Computed values

conversion of CH$_3$C(O)OOH and SiF$_3$(CH$_3$) to CH$_3$COOH and SiF$_3$(OCH$_3$) in an aqueous medium, 1 M undissociated species in pure water, implicit solvent only by r2SCAN-D4/SMD//B3LYP-D4 (remark: checked against only a few measurements) => reaction free energy at 25 °C -297.5 kJ/mol
silicon (001) (clean, 2x1 reconstruction), band of the scissor of SiH2 bonded to Si (mixed with the scissor of SiH2 bonded to Ge and Si; one mode per cell) at the reacting site after the step Si2H6(g) → Si2H5* + H* (at the two atoms of one dimer (bare Si and bare Ge)), 2.4 nm² supercell by r2SCAN+rVV10 (remark: the product may have lower forms) => weight of the assigned motion in the band 68 %
amorphous 2:1:1 indium-gallium-zinc oxide, O atom (neighbours Zn at 1.89 Å (which has 3 O), Zn at 2.01 Å (4 O), In at 2.11 Å (5 O), In at 2.27 Å (6 O); 2.7 Å from the defect) at an O vacancy (charge +1; the missing O was bonded to 2 In and 2 Zn; nearest metals Zn at 2.2 Å, In at 2.2 Å, In at 2.3 Å, Zn at 2.5 Å and Zn at 3.5 Å) by HSE06 on r2SCAN geometries (remark: not checked against measurements; a learned potential made the glass; it may ionize in a larger cell; this form is never the stable one in HSE06) => isotropic ¹⁷O hyperfine constant a$_{iso}$ -63.8 MHz, ¹⁷O hyperfine principal value (smallest in magnitude) -56.9 MHz, ¹⁷O hyperfine coupling A$_{yy}$ (intermediate-magnitude principal value) -57.4 MHz, principal ¹⁷O hyperfine coupling constant of largest magnitude -77.0 MHz
β-silicon nitride, complex of a nitrogen vacancy and a silicon antisite on the nitrogen site (V$_\text{N}$–Si$_\text{N}$), ground-state configuration in each charge state by HSE06 (remark: not checked against measurements) => lowest principal value of the force dipole tensor at defect charge q = 0 (positive when it dilates the crystal) -2.3 eV, P$_2$ (q = 0), elastic dipole tensor eigenvalue with P$_1$ ≤ P$_2$ ≤ P$_3$ (positive for expansion) 21.7 eV, largest principal value of the elastic dipole tensor in charge state 0 (positive for lattice expansion) 36.8 eV
Ti-doped polar orthorhombic ZrO$_2$ (Pca2₁) with Ti on 12.5% of cation sites, unstressed, a single quasi-random Zr$_{28}$Ti$_4$O$_{64}$ supercell, uniform P reversal in which polar and spacer layers trade places by HSE06 on r2SCAN+rVV10 geometries (remark: the band's highest image may be no saddle; another path to the same state is lower) => calculated VBM–CBM gap (at the transition state) 5.04 eV
polar orthorhombic (Pca21) HfO2 with La on 6.25% of the cation sites and compensating vacancies on 1.56% of the O sites, stress-free, one quasi-random Hf30La2O63 cell, uniform polarization reversal with oxygen crossing the cation planes, through Pbcm by r2SCAN+rVV10 (remark: not checked against measurements) => polarization switching barrier 153.4 meV per formula unit, total energy change on polarization reversal with the dopant configuration frozen 6.0 meV per formula unit, spontaneous polarization P$_s$ (half the switched charge along c) 66.2 μC/cm2
gas-phase reaction LaCl2(SH) → LaCl2 + SH by ωB97M(2)//PBE0-D3(BJ) (remark: not checked against measurements) => bond dissociation energy at 298 K (as an enthalpy) 388.2 kJ/mol
wurtzite AlN with Ca on 4.17% of the cation sites and V on 2.08% of the cation sites, stress-free, one quasi-random Al45Ca2VN48 cell, uniform polarization reversal through the layered hexagonal structure by LDA (remark: the same calculation in r2SCAN+rVV10 missed its lab check; real films switch at far lower fields) => intrinsic E$_c$ from the steepest slope of the path (forward) 24.8 MV/cm, homogeneous-switching coercive field from the path's steepest slope, backward 25.0 MV/cm
elementary step SiH$_3$F* + * → SiH$_3$* + F* on Mo(321) by harmonic transition-state theory on RPBE//rev-vdW-DF2 (remark: it probably has a faster way to split; only an estimate, as no saddle converged) => base-10 logarithm of the forward reaction rate constant in s⁻¹ at 200 °C 3.9, base-10 logarithm of the forward reaction rate constant in s⁻¹ at 300 °C 5.5, base-10 logarithm of the forward reaction rate constant in s⁻¹ at 400 °C 6.6, base-10 logarithm of the per-site reverse rate constant in s⁻¹ at 300 °C and unit coverages -2.2, reactive sticking coefficient at 300 °C (log10) 0.0
c(4×4)β reconstruction of clean AlAs(001), reaction 2 As (top layer) → As2(g) + a dimer vacancy (desorption of a group V dimer) at the two atoms of one dimer (bare As and bare As), middle dimer in its block, cell area 1.28 nm² by HSE06-D3(BJ)//r2SCAN+rVV10 (remark: not checked against measurements; for the first to leave a perfect terrace) => energy of reaction to the separated products 5.05 eV
tungsten (W) in Im$\bar{3}$m, cubic, freestanding (111) thin film (t = 0.46 nm), 5-layer slab by r2SCAN => geometry-optimised interlayer separation (layers 1 and 2 from the top) 0.713 Å, geometry-optimised interlayer separation (layers 2 and 3 from the top) 0.860 Å, geometry-optimised interlayer separation (layers 3 and 4 from the top) 0.860 Å
monoclinic hafnium oxide in P2$_1$/c, monoclinic, complex of interstitial hydrogen and an aluminum-on-hafnium substitution (H$_\text{i}$–Al$_\text{Hf}$), charge +1, spin 1/2, about C1 symmetry, nucleus: O with 3 Hf at 2.13 to 2.20 Å, with the most spin by r2SCAN on HSE06 geometries (remark: a lower, rearranged state exists; in a test radical the isotropic part was over 25% off the all-electron value) => ¹⁷O A$_{iso}$ -87.2 MHz, uniaxial hyperfine constant b of the oxygen-17 nucleus (A∥ = a + 2b) -104 MHz
gas-phase reaction SeH(iBu) → SeH2 + Me2C=CH2 by CCSD(T)//PBE0-D3(BJ) (remark: not checked against measurements) => one-step enthalpic barrier at 298 K 268.2 kJ/mol
amorphous Ga-Zn oxide (Ga:Zn = 1:5), Zn atom (bonded to 4 O; 3.89 Å from the defect) (the higher in coupling of 2 such) at interstitial H (charge +1; as a hydroxyl; nearest metals Zn at 2.6 Å, Zn at 2.7 Å, Zn at 2.8 Å, Zn at 3.0 Å and Zn at 3.0 Å) by r2SCAN (remark: such values missed their lab check; a learned potential made the glass; includes a lasting rearrangement of the glass) => ⁶⁷Zn quadrupole coupling C_Q (eQV_zz/h) 17.6 MHz, η (EFG) 0.52
LaZnGa in P6$_3$/mmc, hexagonal, r²SCAN geometry by HSE06 + Boltzmann transport with a constant mean free path (remark: the same calculation in r2SCAN missed its lab check; the mean Hall coefficient's sign depends on the scattering that is assumed) => low-field ordinary Hall constant at 295 K for a field applied along the a direction (positive if hole-like) 2.14 ×10⁻¹⁰ m³/C, weak-field ordinary Hall constant at 295 K for a c-axis field (positive if hole-like) 0.924 ×10⁻¹⁰ m³/C, directional mean of the ordinary Hall coefficient for ω$_{cτ}$ ≪ 1 at 295 K (R$_H$ < 0 for electrons) 1.73 ×10⁻¹⁰ m³/C
non-crystalline silicon oxycarbide containing 9 atom % C but no H (simulation cell Si$_{42}$C$_{10}$O$_{64}$), one NH3 molecule, solute at rest in its lowest-energy site in one amorphous cell, centred 2.29 Å from the nearest atom of the solute-free host, minimum solute–host separation r(N–Si) = 1.96 Å by r2SCAN+rVV10 (remark: the glass is a bond-switching model; for the intact gas, which may also react with the glass) => harmonic vibrational frequency of the guest's 7th highest mode with the glass atoms frozen 780 1/cm, harmonic vibrational frequency of the guest's 8th highest mode with the glass atoms frozen 760 1/cm, harmonic vibrational frequency of the guest's 9th highest mode with the glass atoms frozen 420 1/cm, harmonic vibrational frequency of the guest's 10th highest mode with the glass atoms frozen 220 1/cm, harmonic vibrational frequency of the guest's 11th highest mode with the glass atoms frozen 190 1/cm, harmonic vibrational frequency of the guest's 12th highest mode with the glass atoms frozen 170 1/cm
CuAuSn in I4/mmm, tetragonal, monocrystalline with (110) top facet, current flow in the plane of that facet and normal to [1$\bar{1}$0], zero surface specularity by r2SCAN + a Boltzmann size-effect model (remark: not checked against measurements; its bulk resistivity comes from a calculation that missed its lab check) => resistivity of a 5 nm wide square wire at 295 K 35.6 micro-ohm cm, resistivity of a 10 nm wide square wire at 295 K 26.2 micro-ohm cm, resistivity of a 20 nm wide square wire at 295 K 21.1 micro-ohm cm
gas-phase dissociative attachment (e + Co(CO)(NO)(PF$_3$) → NO + Co(CO)(PF$_3$)⁻) by PBE0-D3(BJ)//ωB97X-D3(BJ) (remark: not checked against measurements; a ground state's spin is unsure) => thermodynamic threshold (T = 0 K) 0.97 eV
Si(001) with an overlayer of Si$_2$N$_2$O, Si atom (bonded to 2 O at 1.59 to 1.62 Å and 2 N at 1.73 Å; bonded to the added O; 3.5 Å into the amorphous Si2N2O from the interface) at a Si dangling bond (backed by two N and one O) with added OH (charge 0; 3.9 Å into the amorphous Si2N2O from the interface) in a stack by r2SCAN ΔSCF on HSE06 geometries (remark: atoms' shifts narrowly missed their lab check; one small model of the interface; the frozen core made Si's shifts 12% too large in test molecules) => Si 2p binding energy shift with respect to the same atom without the defect 0.25 eV
IrAl in Pm$\bar{3}$m, cubic, P at a vacancy trap on the Ir sublattice, P coordination: 8 Al + 6 Ir by r2SCAN (remark: not checked against measurements; the real crystal is probably full of vacancies, unlike this ideal one; the small cell strains the interstitial, raising its energy) => E$_b$ of interstitial P to the vacancy (no ZPE, E$_b$ > 0 for attraction) 3.91 eV, binding energy E$_b$ between the vacancy and the P interstitial (zero-point vibrations included, positive if binding is favourable) 3.95 eV
niobium disilicide (NbSi$_2$) in P6$_2$22, hexagonal, interstitial oxygen (O$_\text{i}$) by r2SCAN + defect scattering theory (remark: not checked against measurements) => isotropic average of the dilute-limit defect resistivity per at.% 38.4 μΩ cm per at.%, a-axis residual resistivity per atomic percent in the dilute limit 44.8 μΩ cm per at.%, out-of-plane (c-axis) residual resistivity per at.%, dilute limit 25.4 μΩ cm per at.%
tBuCOOH adsorbed on TiN(111), with a full layer of NH in the places of the next N, coverage 1.08 per nm², intact by r2SCAN+rVV10 (remark: an idealized termination) => Bader charge on the adsorbate (net, positive for electron loss) -0.04 e, change in surface work function due to the adsorbate 0.11 eV
the aqueous equilibrium [MoCl5(H2O)]⁻ + Cl⁻ ⇌ [MoCl6]²⁻ + H2O by PBE0-D3(BJ)/SMD//B3LYP-D4 with 12 explicit outer waters (remark: the same calculation in ωB97M-V/SMD missed its lab check; the method's mean absolute error on like measurements is 2.2 log units; a species may have a lower form) => log10 of the association constant at 25 °C -6.1
tungsten carbide (WC) in P$\bar{6}$m2, hexagonal, Si solute, Δμ$_i$ ≤ 0 and vacancy E$_f$ ≥ 0 as the only bounds on the rich limits, no limits from other compounds by PBEsol on r2SCAN geometries (remark: the same calculation in r2SCAN missed its lab check) => equilibrium activation energy Q for diffusion via W vacancies in the W-rich limit, measured from its lowest-energy site 10.77 eV, equilibrium E$_a$ for C-vacancy-assisted diffusion from the ground-state site, W-rich 5.27 eV, equilibrium E$_a$ for W-vacancy-assisted diffusion from the ground-state site, C-rich 9.29 eV, equilibrium activation energy Q for diffusion via C vacancies in the C-rich limit, measured from its lowest-energy site 5.76 eV
bixbyite indium oxide in Ia$\bar{3}$, cubic, iridium-on-indium substitution (Ir$_\text{In}$), ground-state configuration in each charge state by HSE06 (remark: the supercell may bias an open shell's anisotropy; not checked against measurements) => ε(+2/+1) − E$_{VBM}$ at ΔV/V = -1.5% (hydrostatic) 1.103 eV, ε(+2/+1) − E$_{VBM}$ at ΔV/V = +1.5% (hydrostatic) 1.183 eV, (+2/+1) transition level above the valence band maximum under -2% biaxial (001) in-plane strain, for the lowest-energy orientation 1.050 eV, (+2/+1) transition level above the valence band maximum under +2% biaxial (001) in-plane strain, for the lowest-energy orientation 1.205 eV, (+2/+1) charge transition level above the VBM at -1% strain under uniaxial stress along [110], most favorable defect orientation 1.141 eV, (+2/+1) charge transition level above the VBM at +1% strain under uniaxial stress along [110], most favorable defect orientation 1.163 eV
Cu in Fm-3m, free-standing 0.62 nm thick (111) film, 3 atomic layers, 300 K, current along [10-1] by PBEsol on rescaled r2SCAN geometries (remark: not checked against measurements) => ballistic conductance per unit width 10.5 G₀/nm, Sharvin conductance per unit area 1.32 ×10¹⁵ S/m², ballistic conductance per area normalized to the bulk value 1.11, (σ/τ)/(σ/τ)_bulk at equal constant τ 1.05
gaseous MoF5, name: molybdenum pentafluoride by ωB97X-D3(BJ) => Mo partial atomic charge (Hirshfeld) 1.08 e, minimum Hirshfeld atomic charge q(F) -0.27 e, maximum Hirshfeld partial charge among the F atoms -0.17 e, spin population (Hirshfeld) of the molybdenum atom 0.78, lowest Hirshfeld spin population (N$_α$ − N$_β$) on one F atom -0.01, highest F Hirshfeld spin population 0.07
gas-phase silylation Ru(C2H5)Cp(CO)2 + SiHCl3 → Ru(SiCl3)Cp(CO)2 + C2H6 by PW6B95-D3(BJ)//ωB97X-D3(BJ) (remark: not checked against measurements) => molar reaction enthalpy Δ$_r$H at T = 298 K -165.6 kJ/mol
titanium disilicide (TiSi$_2$) in Cmcm, orthorhombic, chlorine-on-silicon substitution (Cl$_\text{Si}$), Wyckoff 4c site of Si, shortest interatomic distance 2.51 Å (to Si) by r2SCAN => Ω$_{rel}$ (supercell size: 216 sites) 9.5 Å³, minimum interatomic distance between the defect atom and Ti 2.57 Å, off-center displacement of the Cl defect atom 0.13 Å, net atomic charge of the Cl defect atom from Bader analysis -0.76 e
amorphous SiO$_2$ with 4.1×10¹⁴ OH/cm², reaction O-H* + Mo(NtBu)2(NMe2)2 → O-Mo(NtBu)2(NMe2)* + HNMe2 (Mo(NtBu)2(NMe2)2 = bis(tert-butylimido)bis(dimethylamido)molybdenum) at a full inhibitor layer of acetic acid (bound by AcOH + OH* → C2H3O2* + H2O; 3.4 per nm²), less one molecule per cell,, in-plane cell area 1.45 nm², pressure of the gas 10 Pa by transition-state theory on r2SCAN+rVV10 (remark: not checked against measurements; an unconfirmed saddle; one patch of a glass that a learned potential made; the slab has a lower form; with estimated vibrations) => E$_a$(from adsorbed state, 250 °C) in the Arrhenius rate law 0.06 eV, log10 of the prefactor of the reaction from the adsorbed state in s⁻¹ at 250 °C 12.4, log10 of the rate constant from the adsorbed state in s⁻¹ at 250 °C 11.8, log10(k_−1/s⁻¹) for the reverse step at 250 °C 10.9, lg of the reactive collision probability at the surface at 250 °C -0.2
ordered Hf$_{0.5}$Zr$_{0.5}$O$_2$ in Pc, monoclinic, complex of an oxygen vacancy and a magnesium-on-hafnium substitution (V$_\text{O}$–Mg$_\text{Hf}$), polar orthorhombic, layer-by-layer Hf/Zr ordering on (001), defect charge 0, O site (nearest neighbors: 2 Hf at 2.04–2.13 Å, 1 Zr at 2.17 Å) by r2SCAN (remark: such values missed their lab check) => O 1s E$_B$(defective) − E$_B$(pristine) in the initial-state picture for an atom 3.8 Å from the defect centre 0.02 eV, O 1s E$_B$(defective) − E$_B$(pristine) in the initial-state picture for an atom 5.0 Å from the defect centre 0.29 eV
N on O's site in amorphous In-Zn oxide (In:Zn = 1:1), at an O site originally bonded to In at 2.08 Å, In at 2.12 Å, In at 2.15 Å by DD-PBE0 (remark: a learned potential made the glass; not checked against measurements, and a related check on crystals missed; one site in one model; may include the glass's own relaxation; includes a lasting rearrangement of the glass) => charge-state transition level (+1/-1) under the CBM 1.17 eV, charge-state transition level (+1/-1) referenced to the VBM 1.44 eV